r2SCAN predicts that monoclinic NiPt (space group P2/m, monoclinic) has a mean distance from Pt to its 12 nearest neighbours of 2.676 Å.